Calculated properties

With Meep, on r2SCAN, we obtain for Si₆VW₂ (I4/mmm, No. 139) (gap: HSE06, wavelength: 340, period: 100, width: 30, height: 150) a wire-grid polarisation extinction ratio for 340 nm light of 50.7 dB and a wire-grid polarizer transmittance at 340 nm of 47 %.